{"compound": "amorphous mixed oxide of indium, gallium and zinc in the atomic proportions 1:2:1", "system": "O atom (neighbours Ga at 1.85 Å (which has 4 O), Zn at 1.92 Å (4 O), In at 2.06 Å (4 O); 3.03 Å from the defect) at an O vacancy (charge 0; the missing O was bonded to 1 In, 1 Ga and 1 Zn; nearest metals Ga at 1.7 Å, Zn at 1.7 Å, In at 2.9 Å, Ga at 3.1 Å and Ga at 3.2 Å)", "method": "LAK ΔSCF on r²SCAN geometries", "remark": "not checked against measurements; a learned potential made the glass; includes a lasting rearrangement of the glass", "core-level O 1s binding-energy shift (relative to its element's mean in the defect-free film) [eV]": 0.61}